SrSiO3 in Pna21, (010) surface, 11.3 Å film | PBEsol | electron affinity χ 1.6 eV
Nb2SnPtS8 in Pm, sheet, number of layers: 1 | r2SCAN+rVV10 | electronic density of states near the Fermi level (within about 0.2 eV) 0.331 states/eV per atom
Bi3ScS6 in R-3 | HSE06 | formation energy -0.8 eV/atom
ZnRh9W2 in P4/mmm | r2SCAN | electronic density of states near the Fermi level (within about 0.4 eV) 0.711 states/eV per atom
AlZnHf4N2 in P-6m2, neutral Al monovacancy (V_Al), 32-atom simulation cell | HSE06 | electronic density of states near the Fermi level (within about 0.4 eV) 0.338 states/eV per atom
NiN2S2 in C2/m | r2SCAN+rVV10 | formation energy -0.2 eV/atom
Nb5Bi in C2/m | r2SCAN+SOC | electronic density of states near the Fermi level (within about 0.4 eV) 0.761 states/eV per atom
3R-copper aluminum oxide, As replacing Al (As_Al), 1 in every 7 substituted | HSE06 (remark: doubtful: it includes the strain energy of another functional's geometry) | ΔE_sub 7.3 eV
Zn4IrY in F-43m, neutral Ir monovacancy (V_Ir), 24-atom simulation cell | TM | maximum local spin moment 0.069 μ_B
IrRb4O4 in C2/m | HSE06 | maximum local spin moment 1.433 μ_B
ordered Sn0.5Ge0.5Se0.125S0.875 in P1 | r2SCAN+rVV10 | crystallographic density D_x 4.783 g/cm3 | mean distance to the closest neighbouring atom 2.485 angstrom | cell parameter a 4.474 angstrom | b-axis length 7.591 angstrom | unit-cell parameter c 10.93 angstrom | average bond length from S to its 3 closest atoms 2.542 angstrom
(100) InPt2Mg surface in I4/mmm, 6.2 Å thick film | r2SCAN | mean distance to the closest neighbouring atom 2.717 angstrom | vertical distance between the film's topmost and bottommost nuclei 4.891 angstrom | minimum atomic pair distance r_min 2.592 angstrom
SnCu2 in P4/nmm, Bi replacing Sn (Bi_Sn), 1 in every 8 substituted | HSE06 (remark: doubtful) | ΔE_sub 0.3 eV
Zn4S2SeTe in Pm, As substituting for S (site 1 of 2), under -2.4% of biaxial strain in the (001) plane ({10-10} on the underlying hexagonal axes), 1 in 8 | HSE06 | theoretical largest energy gap near the Fermi level 1.809 eV | theoretical ε(lowest unoccupied) − ε(highest occupied) 0.000 eV
(101) GaNb4Ge surface in P4/mcc, 10.0 Å thick film | r2SCAN+SOC | work function Φ 3.9 eV
HfZr2Ta3N6 in P3m1, Ru substituting for Ta (site 1 of 3), 1 in 12 | PET-OMAD-S (machine-learned potential) | ΔE_sub 4.2 eV